Sn2SSeTe2 (P3m1), -2% (0001) biaxial strain
functional: DFT-LDA
density of states within about 0.2 eV of the Fermi energy: 0.343 states/eV per atom